Simulation summary

At the DD-r²SCAN + one-dimensional multiphonon theory with HSE06 coupling level, a pair made of hydrogen at an interstitial site and substitutional tin on the gallium site in wurtzite GaN (#186) (overall spin moment 1 μB when the defect charge is +1, 0 μB when it is 0, metastable arrangement when it is 0) (remark: one charge is never the lowest (negative U); such values missed their lab check badly, and real capture can be far faster) shows a σp (direct multiphonon, 300 K, q = 0) of 7.6e-23 cm².
According to DD-r²SCAN + one-dimensional multiphonon theory with HSE06 coupling, a pair made of hydrogen at an interstitial site and substitutional aluminum in diamond (C) (μ_tot(q = -1) = 1 μB, μ_tot(q = -2) = 0 μB) (remark: the pair isn't bound at some charges; such values missed their lab check badly, and real capture can be far faster) has a direct non-radiative multiphonon capture cross-section for electrons at 300 K, defect initially in charge state -1 of 2.7e-19 cm².
According to r²SCAN + one-dimensional multiphonon theory with HSE06 coupling, substitutional vanadium on the aluminum site in w-AlN (μ_tot(q = +2) = 0 μB, μ_tot(q = +1) = 1 μB) (remark: other routes probably dominate; such values missed their lab check badly, and real capture can be far faster) has a σp (direct multiphonon, 300 K, q = +1) of 5e-23 cm².
At the HISS + one-dimensional multiphonon theory with HSE06 coupling level, a pair made of a vacant indium site and substitutional silicon on the gallium site in InGaZnO₄ (#10) (cation-ordered structure, In site coordinated by 6 O, average distance 2.19 Å, total magnetic moment 2 μB for q = +2 and 1 μB for q = +1) (remark: the same atoms are lower as another defect; other routes probably dominate; such values missed their lab check badly, and real capture can be far faster) shows a direct non-radiative multiphonon capture cross-section for electrons at 300 K, defect initially in charge state +2 of 5.4e-20 cm².
At the HSE06 + one-dimensional multiphonon theory level, a pair made of a vacant oxygen site and substitutional nitrogen on the oxygen site in β-Ga₂O₃ (at O sites with 3 Ga neighbors (average 1.91 Å) and 4 Ga neighbors (average 2.01 Å), spin moment 0 μB in the +1 charge state and 1 μB in the 0 charge state, with the +1 charge state in a metastable structure) (remark: one charge is never the lowest (negative U); one vibration describes it poorly; the host also self-traps holes; such values missed their lab check badly, and real capture can be far faster) shows a σp (direct multiphonon, 300 K, q = 0) of 5.9e-23 cm², a σp (direct multiphonon, 150 K, q = 0) of 3.6e-24 cm², a σp (direct multiphonon, 450 K, q = 0) of 8.1e-22 cm², a Cp (300 K, direct multiphonon capture, defect charge q = 0 before capture) of 3.6e-16 cm³/s and an Ea of the hole-capture cross-section σp(T) around 300 K (initial charge state q = 0) of 0.15 eV.
According to r²SCAN + one-dimensional multiphonon theory with HSE06 coupling, hydrogen at an interstitial site in zircon-type ZrSiO₄ (μ_tot(q = +1) = 0 μB, μ_tot(q = 0) = 1 μB) (remark: one charge is never the lowest (negative U); from an extrapolated curve; near or past the s-wave limit, so it only shows fast capture; such values missed their lab check badly, and real capture can be far faster) has a direct non-radiative multiphonon capture cross-section for electrons at 300 K, defect initially in charge state +1 of 1.1e-14 cm².
According to DD-r²SCAN + one-dimensional multiphonon theory with HSE06 coupling, substitutional gold on the gallium site in ZB GaAs (μ_tot(q = +1) = 3 μB, μ_tot(q = 0) = 2 μB) (remark: the spin is unsure; such values missed their lab check badly, and real capture can be far faster) has a σp (direct multiphonon, 300 K, q = 0) of 3.8e-15 cm².
At the HSE06 + one-dimensional multiphonon theory level, substitutional rhodium on the indium site in c-In₂O₃ (on In bonded to 6 O at 2.18 Å on average, magnetization 2 μB per cell at charge +2 and 1 μB per cell at charge +1) (remark: the carrier changes its orbital on the way; the host also self-traps holes; from an extrapolated curve; the repulsion is overstated; such values missed their lab check badly, and real capture can be far faster) shows a σp (direct multiphonon, 300 K, q = +1) of 1e-21 cm², a σp (direct multiphonon, 150 K, q = +1) of 2.2e-23 cm², a σp (direct multiphonon, 450 K, q = +1) of 6e-21 cm², a Cp (300 K, direct multiphonon capture, defect charge q = +1 before capture) of 5.3e-15 cm³/s and an Ea of the hole-capture cross-section σp(T) around 300 K (initial charge state q = +1) of 0.12 eV.
At the HISS + one-dimensional multiphonon theory with HSE06 coupling level, Ta on In's site in zinc-blende InP (F-43m) (net spin 1 μB at charge +1 and 2 μB at charge 0) (remark: other routes probably dominate; depends on where the coupling is taken; such values missed their lab check badly, and real capture can be far faster) shows a direct non-radiative multiphonon capture cross-section for electrons at 300 K, defect initially in charge state +1 of 3.5e-24 cm².
At the DD-r²SCAN + one-dimensional multiphonon theory with HSE06 coupling level, substitutional iridium on the titanium site in tetragonal SrTiO₃ (μ_tot(q = 0) = 1 μB, μ_tot(q = -1) = 0 μB) (remark: the carrier changes its orbital on the way; depends on the cell's size; may include a distortion of the host itself; from an extrapolated curve; other routes probably dominate; such values missed their lab check badly, and real capture can be far faster) shows a σp (direct multiphonon, 300 K, q = -1) of 5.3e-20 cm².
According to r²SCAN + one-dimensional multiphonon theory with HSE06 coupling, Bi on Si's site in Si2N2O (Cmc21) (net spin 0 μB at charge +1 and 1 μB at charge 0) (remark: such values missed their lab check badly, and real capture can be far faster) has a σp (direct multiphonon, 300 K, q = 0) of 5.8e-16 cm².
According to r²SCAN + one-dimensional multiphonon theory with HSE06 coupling, substitutional chromium on the aluminum site in zinc blende AlAs (#216) (μ_tot(q = 0) = 3 μB, μ_tot(q = -1) = 4 μB) (remark: from an extrapolated curve; other routes probably dominate; such values missed their lab check badly, and real capture can be far faster) has a direct non-radiative multiphonon capture cross-section for electrons at 300 K, defect initially in charge state 0 of 3.4e-21 cm².